Computed values

Calculations on an In atom (with a share of the trapped electrons; neighbours O at 2.17, 2.23, 2.32 and 2.55 Å; nearest metal In at 2.86 Å; 4.03 Å from the defect) at an O vacancy holding one H (charge -1; as H on metal; the missing O was bonded to 3 Ga; nearest metals Ga at 1.9 Å, Ga at 2.1 Å, Ga at 2.4 Å, Ga at 2.7 Å and Ga at 3.4 Å) in amorphous In-Ga oxide (In:Ga = 1:2) with LAK ΔSCF on r2SCAN geometries (remark: not checked against measurements; a learned potential made the glass; it may ionize in a larger cell; metals trap two of the electrons, and in HSE06 such forms are almost never as stable as charge +1; without the cell's charged background, about 0.2 eV higher per unit of positive charge) yield an indium 3d core-level binding energy minus its mean value in the film without defects of -0.51 eV.
With LAK ΔSCF on r2SCAN geometries, we obtain for an In atom (neighbours O at 1.99, 2.01, 2.08 and 2.13 Å; nearest metal Ga at 3.14 Å; 2.59 Å from the defect) at interstitial H (charge +1; as a hydroxyl; nearest metals Ga at 2.5 Å, In at 2.6 Å, In at 2.9 Å, In at 3.0 Å and In at 3.1 Å) in amorphous ternary oxide containing indium and gallium in a mole ratio of 3 to 1 (remark: not checked against measurements; a learned potential made the glass; without the cell's charged background, about 0.2 eV higher per unit of positive charge) an indium 3d core-level binding energy minus its mean value in the film without defects of 0.76 eV.
With HSE06 ΔSCF, we obtain for an In atom (bonded to 5 O at 2.04 to 2.43 Å; 3.5 Å from the defect's centre; 0.5 Å into the amorphous InGaZnO4 from the interface) at an O vacancy with added S (charge +6; 0.9 Å into the amorphous InGaZnO4 from the interface) in a stack of a-Al₂O₃/a-InGaZnO₄ stack (remark: atoms' shifts narrowly missed their lab check; one small model of the interface; includes a wider rearrangement of the stack; an unsure alignment; atoms move off their sites) an EB(In 3d, with defect) − EB(In 3d, same atom without defect) of 0.68 eV.
Calculations on an In atom (neighbours O at 2.07, 2.16, 2.18, 2.21 and 2.32 Å; H at 1.85 Å; nearest metal Ga at 3.02 Å; 1.85 Å from the defect) at interstitial H (charge -1; as H on metal; nearest metals In at 1.9 Å, Ga at 1.9 Å, Zn at 2.6 Å, Ga at 2.8 Å and Zn at 3.1 Å) in a-In–Ga–Zn–O with cation ratio In:Ga:Zn = 1:4:1 with LAK ΔSCF on r2SCAN geometries (remark: not checked against measurements; a learned potential made the glass; usually not the lowest form at this charge; includes a lasting rearrangement of the glass; without the cell's charged background, about 0.2 eV higher per unit of positive charge) yield an indium 3d core-level binding energy minus its mean value in the film without defects of 0.10 eV.
With LAK ΔSCF on r2SCAN geometries, we obtain for an In atom (with a share of the trapped electrons; neighbours O at 2.16, 2.23, 2.25, 2.41 and 2.43 Å; nearest metal Zn at 2.91 Å; 1.75 Å from the defect) at an O vacancy holding one H (charge -1; as H on metal; the missing O was bonded to 3 In; nearest metals In at 1.7 Å, In at 1.7 Å, In at 2.2 Å, Zn at 3.1 Å and Zn at 3.3 Å) in amorphous InGaZnO4 of low density (4.75 g/cm³) (remark: not checked against measurements; a learned potential made the glass; it may ionize in a larger cell; metals trap two of the electrons, and in HSE06 such forms are almost never as stable as charge +1; without the cell's charged background, about 0.2 eV higher per unit of positive charge) an indium 3d core-level binding energy minus its mean value in the film without defects of -0.48 eV.
With LAK ΔSCF on r2SCAN geometries, we obtain for an In atom (neighbours O at 2.11, 2.12, 2.14 and 2.19 Å; H at 1.82 Å; nearest metal Zn at 2.95 Å; 1.82 Å from the defect) at interstitial H (charge -1; as H on metal; nearest metals In at 1.8 Å, Zn at 2.0 Å, Ga at 2.7 Å, In at 2.8 Å and Zn at 2.9 Å) in amorphous In-Ga-Zn oxide (In:Ga:Zn = 3:1:2) (remark: not checked against measurements; a learned potential made the glass; usually not the lowest form at this charge; includes a lasting rearrangement of the glass; without the cell's charged background, about 0.2 eV higher per unit of positive charge) an indium 3d core-level binding energy minus its mean value in the film without defects of -0.15 eV.
With r2SCAN ΔSCF, we obtain for an In atom (neighbours O at 2.06, 2.10, 2.12, 2.15 and 2.33 Å; nearest metal Ga at 2.94 Å) in amorphous ternary oxide containing indium and gallium in a mole ratio of 1 to 5 (melt-quench model no. 7, without defects) (remark: not checked against measurements; a learned potential made the glass) an indium 3d core-level binding energy minus its mean value in the film without defects of 0.12 eV.
Calculations on an In atom (bonded to 6 O at 2.07 to 2.43 Å; bonded to the added O; 5.6 Å into the amorphous InGa3Zn2O8 from the other interface) at interstitial O (charge 0; 6.4 Å into the amorphous InGa3Zn2O8 from the interface) in a stack of a-Al₂O₃/a-InGa₃Zn₂O₈ stack with HSE06 ΔSCF (remark: atoms' shifts narrowly missed their lab check; one small model of the interface; includes a wider rearrangement of the stack; atoms move off their sites) yield an In 3d binding energy shift relative to the average inside the defect-free amorphous InGa₃Zn₂O₈ of 0.23 eV.
Calculations on an In atom (with a share of the trapped electrons; neighbours O at 2.07, 2.21, 2.21, 2.38 and 2.42 Å; nearest metal Ga at 2.86 Å; 1.81 Å from the defect) at an O vacancy with one H 3.7 Å away (charge -1; as H on metal; the missing O was bonded to 4 In; the metals nearest to the vacant site are Ga at 1.7 Å, In at 1.7 Å, In at 1.8 Å, In at 3.2 Å and Zn at 3.6 Å) in a-In–Ga–Zn–O with cation ratio In:Ga:Zn = 4:1:1 with LAK ΔSCF on r2SCAN geometries (remark: not checked against measurements; a learned potential made the glass; it may ionize in a larger cell; metals trap two of the electrons, and in HSE06 such forms are almost never as stable as charge +1; without the cell's charged background, about 0.2 eV higher per unit of positive charge) yield an indium 3d core-level binding energy minus its mean value in the film without defects of -0.14 eV.
With r2SCAN ΔSCF, we obtain for the Se–Be complex (SeP–BeIn) in InP (indium phosphide) (charge 0, atom: In with 3 P at 2.54 to 2.55 Å and 1 Se at 2.71 Å, 2.7 Å from the defect) (remark: such values missed their lab check, which had only other elements; one k-point can split like atoms by about 0.3 eV) an In 3d XPS chemical shift relative to the defect-free host of 0.28 eV, an initial-state term of ΔEB(In 3d) (defective minus perfect crystal) of 0.25 eV and a final-state contribution to the In 3d core-level shift relative to the perfect crystal of 0.03 eV.
With LAK ΔSCF on r2SCAN geometries, we obtain for an In atom (with a share of the trapped electrons; neighbours O at 2.09, 2.11, 2.16 and 2.56 Å; nearest metal In at 2.79 Å; 4.7 Å from the defect) at interstitial H (charge -1; as a hydroxyl; nearest metals Ga at 2.6 Å, In at 2.7 Å, In at 2.9 Å, In at 2.9 Å and Ga at 2.9 Å) in amorphous ternary oxide containing indium and gallium in a mole ratio of 1 to 1 (remark: not checked against measurements; a learned potential made the glass; metals trap two of the electrons, and in HSE06 such forms are almost never as stable as charge +1; without the cell's charged background, about 0.2 eV higher per unit of positive charge) an indium 3d core-level binding energy minus its mean value in the film without defects of -0.33 eV.
With HSE06 ΔSCF on r2SCAN geometries, we obtain for the H–In complex (Hᵢ–In_{Ga}) in beta-gallium oxide in C2/m (charge +1, on the Ga site with 6 O at 1.94 to 2.07 Å, atom: In with 6 O at 2.06 to 2.26 Å, part of the defect) (remark: such values missed their lab check, which had only other elements) an In 3d core-level binding energy shift relative to substitutional In on the Ga site in charge state 0 of 0.74 eV.